With PBEsol + a Boltzmann size-effect model, we obtain for CsCl-type RuAl (no grain boundaries, completely diffuse surface scattering, orientation average) (remark: not checked against measurements; its bulk resistivity comes from a calculation that missed its lab check) a 295 K resistivity of a 5 nm-thick film of 12.0 μΩ-cm, a 295 K resistivity of a 10 nm-thick film of 9.23 μΩ-cm, a 295 K resistivity of a 20 nm-thick film of 7.78 μΩ-cm and a 295 K resistivity of a 50 nm-thick film of 6.94 μΩ-cm. With DFT-PBEsol, we obtain for In_Rh in Rh (remark: this method missed its lab check) a diagonal component of the isotropic elastic dipole tensor, P_11 = P_22 = P_33 (positive for lattice expansion) of 9.7 eV. Calculations on the reaction Ru(C2H5)Cp(CO)2* → Ru(CH3CH)Cp(CO)2* + H* on Ru(0001) precovered with 10.1 O per nm² (1.59 nm² of surface per periodic cell) with rev-vdW-DF2 (remark: this method missed its lab check on clean surfaces' barriers; the barrier may be too high, as the path starts above the reactants' lowest state) yield a transition-state energy relative to the adsorbed reactant of 1.13 eV, an E_a,app (from the gas-phase reactant) of 0.02 eV and a change in transition-state energy from the clean surface, with both energies relative to the gas of 2.55 eV. Calculations on the reaction O-H* + Ru(EtCp)2 → O-Ru(EtCp)* + EtCpH (Ru(EtCp)2 = bis(ethylcyclopentadienyl)ruthenium) at a full inhibitor layer of butanethiol (bound by BuSH + OH* → C4H9S* + H2O; 3.0 per nm²), less one molecule per cell, on hydroxylated m-ZrO2(-111) with 4.5 × 10¹⁴ bridging OH/cm² (lateral cell area 1.33 nm², under 10 Pa of gas) with transition-state theory on ωB97M-V//r2SCAN+rVV10 (remark: not checked against measurements; from a constrained structure, not a true saddle; other bonds change too; with estimated vibrations) yield a log10 of the net rate per site in s⁻¹ at 150 °C, ignoring competing reactions of -21.9, a log10 of the net rate per site in s⁻¹ at 250 °C, ignoring competing reactions of -18.0 and a log10 of the net rate per site in s⁻¹ at 350 °C, ignoring competing reactions of -15.3. Calculations on the Ru-F pair (Ru on Al's site and F off-centre on a vacant Al site) in Al in Fm-3m (108-site supercell, 3.42 Å apart, on lattice sites 2.82 Å apart, sharing 1 host neighbour, F beside 3 Al) with RPBE on rescaled r2SCAN geometries (remark: the same calculation in r2SCAN missed its lab check on indium's pairs in Cu and Ag; takes r2SCAN's k-mesh correction, which is too large for this functional; may include binding to the vacancy beside F; may not be converged with the k-mesh) yield a binding energy E_b (positive values indicate an attractive interaction) of 0.065 eV. With r2SCAN+rVV10, we obtain for HfO2:Y,Gd (P21/c monoclinic), Y on 3.12% and Gd on 3.12% of cation sites, compensating vacancies on 1.56% of O sites (cell and ions relaxed to zero stress, single Hf30YGdO63 SQS cell) an O effective coordination number of 3.4 and an average first-shell bond length of O of 2.131 angstrom. Calculations on iridium replacing silver at the intrinsic stacking fault on the (111) plane in Ag in Fm-3m with PBEsol on rescaled r2SCAN geometries (VASP) (remark: not checked against measurements) yield a segregation energy at the site closest to the fault plane (negative = bound) of 0.059 eV and an E_seg at the most stable site near the fault, negative for binding of 0.000 eV. Calculations on an adatom of silicon on the C54 TiSi2(111) surface with silicon as the outermost layer (ideal cut, with a the shortest axis and c the longest) with DFT-r2SCAN (remark: this method missed its lab check on pure metals' adatoms; another, rearranged cut of this plane is lower; the path runs obliquely to this direction) yield a migration barrier parallel to [-110] of 0.70 eV, a sum of formation and migration energies for diffusion along [-110], stoichiometric composition at 300 °C of 1.05 eV, a hopping barrier along [-110] measured from the deepest metastable state on the hop path of 0.46 eV, an activation energy for migration across [-110] of 0.70 eV, a ΔE_f + ΔE_m for diffusive transport perpendicular to [-110], stoichiometric crystal at 300 °C of 1.05 eV and a ΔE_mig (⊥ [-110], relative to lowest metastable state on path) of 0.46 eV. Calculations on the aqueous conversion of [Cd(C2H2N3)(H2O)5]⁺ (octahedral, singlet, ligand bound by 1 ring N) to [Cd(C2H2N3)(H2O)4]⁺ (trigonal bipyramidal, singlet, ligand bound by 1 ring N) (balanced by liquid water; ligand, in any protonation state: 1,2,4-triazole) with PBE0-D3(BJ)/SMD//B3LYP-D4 with no outer waters (remark: not checked against measurements) yield a ΔG° at 25 °C of -0.2 kJ mol⁻¹. Calculations on V_N-C_Si in β-Si3N4 in P63/m (charge -2, spin 1/2, on the N site with 3 Si at a mean 1.74 Å, about C1 symmetry, nucleus: N with 2 Si at 1.62 Å, 2.71 Å from the atom with the most spin) with r2SCAN on HSE06 geometries yield a ¹⁴N NQCC of 0.89 MHz and a Voronoi atomic spin population ρ of 0.024 electrons. Calculations on the aqueous half-reaction [VO(OH)2(H2O)2] + H2O + H⁺ + e⁻ ⇌ [V(OH)3(H2O)3] with PBE0-D3(BJ)/SMD//B3LYP-D4 with 12 explicit outer waters (remark: the method's mean absolute error on like measurements is 0.19 V) yield an E°_red (vs. SHE) of 0.32 V. Calculations on a neutral Mn atom interacting with a neutral Rh atom in vacuum (lowest state found, impact parameter b = 0, vs. E_cm) with scalar-relativistic PBE0 (remark: not checked against measurements) yield a distance of closest approach at 1000 eV of 0.599 angstrom and a distance of closest approach at 3000 eV of 0.4198 angstrom.